First-principles data

PBEsol+DMFT run on RhTa4 (I4/m), -3% equibiaxial strain in (001) finished: largest lasting moment of a d shell in the paramagnet = 0.056 μB, largest instantaneous moment of a d shell = 1.267 μB, mass enhancement of the quasiparticles = 1.016
PBEsol+DMFT run on CaYFe2O5 (P4/mmm), on the lattice of BaYFe2O5 finished: largest lasting moment of a d shell in the paramagnet = 4.148 μB, largest instantaneous moment of a d shell = 4.206 μB
PBEsol+DMFT run on MoV2O6 (P-31m), ε_biax = +3.6% in the (0001) plane, all other strains zero finished: largest lasting moment of a d shell in the paramagnet = 1.815 μB, largest instantaneous moment of a d shell = 2.132 μB
PBEsol+DMFT run on Ga2CuS4 (P-3m1) finished: largest lasting moment of a d shell in the paramagnet = 0.079 μB, largest instantaneous moment of a d shell = 0.528 μB, mass enhancement of the quasiparticles = 1.060
PBEsol+DMFT run on Co2FePtNi2 (P4mm) finished: largest lasting moment of a d shell in the paramagnet = 2.361 μB, largest instantaneous moment of a d shell = 2.678 μB
PBEsol+DMFT run on Mn7Ag2Ru3 (P3m1) finished: largest lasting moment of a d shell in the paramagnet = 2.137 μB, largest instantaneous moment of a d shell = 2.853 μB
PBEsol+DMFT run on γ-nickel(II) orthosilicate, at 10 GPa finished: largest lasting moment of a d shell in the paramagnet = 1.867 μB, largest instantaneous moment of a d shell = 1.901 μB
PBEsol+DMFT run on beta-molybdenum disilicide (P6222) finished: largest lasting moment of a d shell in the paramagnet = 0.000 μB, largest instantaneous moment of a d shell = 1.674 μB
PBEsol+DMFT run on FeRuSrO6 (P-31c), ε_biax = -4.5% in the (0001) plane, all other strains zero finished: largest lasting moment of a d shell in the paramagnet = 2.808 μB, largest instantaneous moment of a d shell = 3.060 μB
PBEsol+DMFT run on Mn5B2 (C2/c), +3% strain applied along the [010] axis finished: largest lasting moment of a d shell in the paramagnet = 0.884 μB, largest instantaneous moment of a d shell = 2.181 μB, mass enhancement of the quasiparticles = 1.839
PBEsol+DMFT run on V2CaSe4 (C2/m) finished: largest lasting moment of a d shell in the paramagnet = 1.991 μB, largest instantaneous moment of a d shell = 2.443 μB
PBEsol+DMFT run on Cs2CrF4 (I4/mmm) (remark: not the ground state) finished: largest lasting moment of a d shell in the paramagnet = 3.937 μB, largest instantaneous moment of a d shell = 3.960 μB
PBEsol+DMFT run on V2TiZr2N5 (R3m), -0.75% uniaxial strain along [0001] finished: largest lasting moment of a d shell in the paramagnet = 1.571 μB, largest instantaneous moment of a d shell = 2.240 μB, mass enhancement of the quasiparticles = 3.131
PBEsol+DMFT run on Au2Pd (Cmcm) finished: largest lasting moment of a d shell in the paramagnet = 0.018 μB, largest instantaneous moment of a d shell = 0.628 μB, mass enhancement of the quasiparticles = 1.023
PBEsol+DMFT run on TiAl2N3 (Cmmm) finished: largest lasting moment of a d shell in the paramagnet = 0.131 μB, largest instantaneous moment of a d shell = 1.430 μB, mass enhancement of the quasiparticles = 1.250
PBEsol+DMFT run on ZrCo2Ge3 (I4/mmm) finished: largest lasting moment of a d shell in the paramagnet = 0.150 μB, largest instantaneous moment of a d shell = 1.411 μB, mass enhancement of the quasiparticles = 1.230